Calculated properties

low quartz (SiO2), germanium on the silicon site adjacent to carbon on the silicon site, charge -1, spin 1/2, about C1 symmetry, nucleus: O with 1 C at 1.40 Å and 1 Si at 1.62 Å, 4.07 Å from the atom with the most spin by hybrid DFT (HSE06) (remark: this charge is never the stable one) -> ¹⁷O principal hyperfine coupling constant (smallest in magnitude) -12.8 MHz, principal component of A(¹⁷O) with the second-largest magnitude -13.0 MHz, ¹⁷O A-tensor eigenvalue of largest magnitude -22.2 MHz, core-polarization contribution to the ¹⁷O isotropic hyperfine coupling constant 2.19 MHz